First-principles data

| compound | space group | case | theory | remark | result |
|---|---|---|---|---|---|
| NaLi2F3 | P2/m | -0.5% biaxial strain in the (010) plane | DFT (PBEsol) | - | volume 10 Å³ per atom |
| LaAuIn | No. 189 | - | PET-MAD-S 1.6 (machine-learned potential) | - | formation energy -0.9 eV atom⁻¹ |
| TaSbS5 | No. 107 | - | SevenNet-l3i5 (machine-learned potential) | without LO-TO splitting | top zone-centre optical mode 424 cm⁻¹ |
| Ca2TiMnO6 | P4/mmm | at 4 GPa | revPBE | not the ground state | maximum local spin moment 2.488 μ_B |